According to DFT-r2SCAN, monoclinic NaK$_{2}$RbCl$_{4}$ (space group P2/m, no. 10) has an energy of formation of -2.2 eV/atom.

According to DFT-r2SCAN, rhombohedral Ga$_{5}$InBN$_{7}$ (space group R3m, no. 160) has an energy of formation of -0.4 eV/atom.

According to DFT-r2SCAN, BaAu2SiTe3Se (space group P1) has an energy of formation of -0.7 eV/atom.

At the r2SCAN+SOC level, hexagonal LuCaNaH$_{6}$ (space group P-6, no. 174) shows an energy of formation of -0.6 eV/atom.

According to SCAN, tetragonal NbGaO$_{4}$ (space group I-4, no. 82) (remark: doubtful: it includes the strain energy of another functional's geometry) has an energy of formation of -2.5 eV/atom.

At the RPA@r2SCAN level, half-Heusler IrTiAs shows an energy of formation of -0.8 eV/atom.

At the LAK level, CaHfN2 (space group R-3m) (remark: doubtful: it includes the strain energy of another functional's geometry) shows an energy of formation of -1.0 eV/atom.

According to DFT-PBEsol, MgCdZnTe3 (space group P1) has an energy of formation of -0.5 eV/atom.

According to MACE-MPA-0 (machine-learned potential), tetragonal AuNbZr$_{2}$ (space group P4/mmm, no. 123) has an energy of formation of -0.3 eV/atom.

According to DFT-PBEsol, monoclinic Ga$_{3}$Cu$_{6}$SrBa$_{2}$ (space group C2/m, no. 12) has an energy of formation of -0.2 eV/atom.

At the DFT-PBEsol level, monoclinic Cd$_{3}$PbS$_{4}$ (space group Cm, no. 8) shows an energy of formation of -0.5 eV/atom.

According to WC, NaRhCl6 (space group R-3) has an energy of formation of -0.9 eV/atom.

According to PET-OMat-S (machine-learned potential), tetragonal AlTiSb (space group P4/nmm, no. 129) has an energy of formation of -0.3 eV/atom.

At the AM05 level, trigonal GaWHfC (space group P-3m1, no. 164) shows an energy of formation of -0.4 eV/atom.

At the PET-OMat-S (machine-learned potential) level, tetragonal Pt$_{2}$Ti (space group I4/mmm, no. 139) shows an energy of formation of -0.9 eV/atom.

At the RPA@r2SCAN level, orthorhombic VTaGe$_{2}$Si$_{2}$ (space group Amm2, no. 38) shows an energy of formation of -0.2 eV/atom.

According to r2SCAN+SOC, orthorhombic MoNbAs$_{2}$ (space group Imm2, no. 44) has an energy of formation of -0.5 eV/atom.

According to revTPSS, tetragonal Hf$_{2}$Pb$_{3}$O$_{7}$ (space group I4/mmm, no. 139) (remark: doubtful: it includes the strain energy of another functional's geometry) has an energy of formation of -2.3 eV/atom.

At the DFT-HSE06 level, GaInAsBi (space group P3m1) (remark: doubtful: it includes the strain energy of another functional's geometry) shows an energy of formation of -0.2 eV/atom.

According to DFT-PBEsol, TlSbF6 (space group C2/m) has an energy of formation of -2.2 eV/atom.

According to vdW-DF, tetragonal InCuMg$_{2}$S$_{4}$ (space group I-42m, no. 121) has an energy of formation of -1.1 eV/atom.

At the DFT (LDA) level, TiPdAg2 (space group Pmmn) (remark: doubtful: it includes the strain energy of another functional's geometry) shows an energy of formation of -0.2 eV/atom.

At the DFT-PBEsol level, rhombohedral ScRbK$_{2}$I$_{6}$ (space group R3, no. 146) shows an energy of formation of -1.6 eV/atom.

According to WC, orthorhombic AlZr$_{2}$Si$_{2}$ (space group Immm, no. 71) (remark: doubtful: it includes the strain energy of another functional's geometry) has an energy of formation of -0.8 eV/atom.